Simulation summary

crystal & symmetry & theory & remark & maximum zone-center phonon frequency (no LO-TO splitting) [cm⁻¹] \\
\hline
SrEuAu$_4$Sn$_4$ & P4mm & PET-OMat-S (machine-learned potential) & without LO-TO splitting & 175 \\